DFT results

According to r2SCAN+rVV10, initially pristine α-Al$_2$O$_3$(1$\bar{1}$02) with HF adsorbed at 6.6 nm⁻² (cell area 1.22 nm²) has a mean Bader charge of added H bonded to 1 O of 0.66 e and a r(H-O), average bond length for added H atoms bonded to 1 O of 0.985 Å.